DFT results

[DFT (r2SCAN)] Sc₃As₂Te (No. 194): heat of formation = -1.58 eV/atom
[r2SCAN+rVV10] Ba₄SbAsO (No. 107) (remark: without LO-TO splitting): ω_max(Γ) = 258 cm-1
[r2SCAN+U and HSE06] BaYCuCoO₅ (No. 99): largest longitudinal component of the piezoelectric stress tensor in any direction = 2.01 C/m2, maximum d33 over all directions = 18.0 pC/N, maximum shear piezoelectric charge constant = 14.9 pC/N, abs(dh) = 13.8 pC/N, highest longitudinal piezoelectric coefficient g = 88.6 mV m/N, largest squared electromechanical coupling coefficient for thickness vibration = 15.8 %
[r2SCAN and r2SCAN+rVV10] K₄CdBr₆ (No. 167): ε∞ = 2.87, ionic contribution to the dielectric constant = 3.37, refractive index = 1.70, birefringence Δn = 0.005, R (below Eg) = 0.067, electronic polarizability αe = 32.6 Å³ per formula unit
[DFT (r2SCAN)] Li₂BeSiO₄ (lithium beryllium silicate) (No. 20): maximum polar-mode LO frequency ωLO = 1079 cm-1
[DFT (r2SCAN)] Bi₂WO₆ (BWO) (No. 41): refractive index for light polarized along the a axis = 2.392, refractive index for light polarized along the b axis = 2.396, nc = 2.349
[HSE06 with spin–orbit coupling] Ag2MgInF7 (Imma), electrons: (S²σ/τ)_max at room temperature = 3.0 ×10¹⁰ W/(m K² s), (S²σ/τ)_max at T = 600 K = 8.5 ×10¹⁰ W/(m K² s), (S²σ/τ)_max at T = 900 K = 15 ×10¹⁰ W/(m K² s)
[r2SCAN with spin–orbit coupling] C6H5O3PSn (Cc), holes (remark: The holes are so heavy that they may hop rather than move in bands, which the calculation assumes): (S²σ/τ)_max at room temperature = 6.2 ×10¹⁰ W/(m K² s), (S²σ/τ)_max at T = 600 K = 8.0 ×10¹⁰ W/(m K² s), (S²σ/τ)_max at T = 900 K = 8.3 ×10¹⁰ W/(m K² s)